## SiO2 film on the Si(001) substrate in model 2, Si dangling bond (backed by three Si, a centre of the Pb family) (charge -1; 1.2 Å into the Si from the interface; nearest its centre are Si at 0.0 Å, Si at 2.3 Å and Si at 2.3 Å) in a stack
PBEsol on HSE06 geometries results
remark: atoms' shifts narrowly missed their lab check; one small model of the interface
defect-induced initial-state Si 2p core-level shift for one atom 0.0 Å from the defect center: -0.93 eV
defect-induced Si 2p BE shift without final-state effects (mean of 2 atoms 2.3 Å from the defect center, lower signed value of the 2 site types there): -0.54 eV
defect-induced Si 2p BE shift without final-state effects (one atom 2.3 Å from the defect center, higher signed value of the 2 site types there): -0.46 eV
defect-induced initial-state O 1s core-level shift for one atom 3.2 Å from the defect center: -0.61 eV
defect-induced initial-state Si 2p core-level shift for one atom 3.2 Å from the defect center: -0.43 eV
defect-induced initial-state Si 2p core-level shift for one atom 3.3 Å from the defect center: -0.40 eV